bilayer with Bi2Te2S on top of HfS2 by r2SCAN+rVV10 with HSE06 band edges (remark: this method failed a lab check: barrier for holes) => ΔEv (HfS2 relative to Bi2Te2S) -1.16 eV
Cmcm TiSi2(010) on Fm-3m Co2MnGa(100) by r2SCAN+rVV10 => separation work 4.83 J/m², shortest nearest-neighbour distance across the interface 2.12 angstrom, contact potential difference Φ(TiSi2) − Φ(Co2MnGa) 0.889 eV
cubic Mg2Sn(111) deposited on trigonal SiO2(10-10), fit 2 by r2SCAN+rVV10 with HSE06 band edges => ΔEv (Mg2Sn relative to SiO2) 5.39 eV
cubic PbSe(100) deposited on α-ZnAl2S4(100) by r2SCAN+rVV10 with HSE06 band edges => ΔEv (PbSe relative to ZnAl2S4) 2.02 eV, ΔEc (PbSe relative to ZnAl2S4) -1.08 eV
hexagonal AuSn(0001)/cubic BeS(110) contact by r2SCAN+rVV10 with HSE06 band edges (remark: this method failed a lab check: a barrier's change between two metals on one substrate) => n-type SBH 1.82 eV, p-type SBH 2.26 eV
amorphous Si0.9B0.1O1.95 on GaN by DFT-r2SCAN (remark: a learned potential made the glass) => mass density of the insulator 2.23 g/cc, optical dielectric constant of the insulator 2.15
Cr3Si contact on AlGaSb2(001) by DFT-r2SCAN => interface energy 2.07 J/m²
monolayer HfSe2 on W(110) by r2SCAN+rVV10 with HSE06 band edges (remark: this method failed a lab check: a barrier's change between two contacts, against spectra) => n-type SBH 0.250 eV, p-type SBH 0.886 eV
rhombohedral MnTiO3(01-12)/orthorhombic Bi2TeO6(010) interface by r2SCAN+rVV10 => separation work 1.82 J/m², shortest nearest-neighbour distance across the interface 1.86 angstrom, dipole-induced potential shift at the interface -1.39 eV
Im-3m Ta(110) on Pnma CaSc2O4(001) by r2SCAN+rVV10 with HSE06 band edges (remark: this method failed a lab check: a barrier's change between two metals on one substrate) => n-type SBH 1.11 eV, p-type SBH 4.09 eV
K5Na3Ta3Nb5O24 (P1) by DFT-r2SCAN => V/N 13 Å³ per atom
YFe2Si2(105) surface (I4/mmm, #139) by DFT-r2SCAN => workfunction 3.7 eV
P63/mmc ScTe(10-10) on P-3m1 ZrTe2(0001) by r2SCAN+rVV10 => separation work 0.235 J/m², shortest nearest-neighbour distance across the interface 3.37 angstrom, contact potential difference Φ(ScTe) − Φ(ZrTe2) -1.45 eV
hexagonal CaIn2P2(0001) deposited on tetragonal TlInTe2(110) by r2SCAN+rVV10 with HSE06 band edges => ΔEv (CaIn2P2 relative to TlInTe2) 0.504 eV, ΔEc (CaIn2P2 relative to TlInTe2) 0.733 eV
orthorhombic LaScO3(100)/cubic Si(110) interface by r2SCAN+rVV10 => separation work 1.84 J/m², shortest nearest-neighbour distance across the interface 1.73 angstrom, dipole-induced potential shift at the interface -1.87 eV
Au on Ge(001) by r2SCAN with HSE06 band edges => n-type SBH 0.682 eV, p-type SBH -0.0293 eV [experiment: Au on Ge: Schottky barrier for electrons = 0.59 eV (300 K, n-type; average where reported values spread), Schottky barrier for holes = 0.07 eV (interface Fermi level above valence-band maximum)]
Pt2Si contact on InGaP2(110) by r2SCAN with HSE06 band edges (remark: this method failed a lab check: a barrier's change between two contacts on one III–V crystal; this method failed a lab check: a barrier's change between two nitrides or other such compounds on Si or Ge) => n-type SBH 0.955 eV, p-type SBH 0.778 eV
cubic TiRu(110)/rhombohedral RbDyO2(10-14) contact by r2SCAN+rVV10 with HSE06 band edges (remark: this method failed a lab check: a barrier's change between two metals on one substrate; 4f levels left out) => n-type SBH 1.04 eV, p-type SBH 3.99 eV
TaB2 contact on AlP(001) by r2SCAN with HSE06 band edges (remark: this method failed a lab check: a barrier's change between two contacts on one III–V crystal; this method failed a lab check: a barrier's change between two nitrides or other such compounds on Si or Ge) => n-type SBH 0.552 eV, p-type SBH 1.71 eV
monoclinic Ni3Sn4(20-1)/orthorhombic CaH2(001) contact by r2SCAN+rVV10 with HSE06 band edges (remark: this method failed a lab check: a barrier's change between two metals on one substrate) => n-type SBH 1.54 eV, p-type SBH 2.59 eV
bilayer with MoTe2 on top of PtTeS by r2SCAN+rVV10 (remark: unreliable, as it has next to no gap) => interlayer binding energy 17.3 meV Å⁻², interfacial distance 3.46 angstrom, interface dipole (ID) -0.495 eV
orthorhombic WP2(010)/fcc Cu(100) interface by r2SCAN+rVV10 => separation work 2.33 J/m², shortest nearest-neighbour distance across the interface 2.21 angstrom, contact potential difference Φ(WP2) − Φ(Cu) 0.363 eV
orthorhombic YF3(010)/orthorhombic GeSe(001) interface by r2SCAN+rVV10 => separation work 0.242 J/m², shortest nearest-neighbour distance across the interface 2.79 angstrom, dipole-induced potential shift at the interface 0.364 eV
rhombohedral HgIn(10-14)/rhombohedral RbTbSe2(11-20) contact, fit 2 by r2SCAN+rVV10 with HSE06 band edges (remark: this method failed a lab check: a barrier's change between two metals on one substrate; 4f levels left out) => n-type SBH 0.664 eV, p-type SBH 1.87 eV